DFT results

PW91 predicts that a 2D sheet of Bi₂InSbTe₆ (+1% equibiaxial in-plane strain) has a theoretical VBM–CBM gap of 0.40 eV.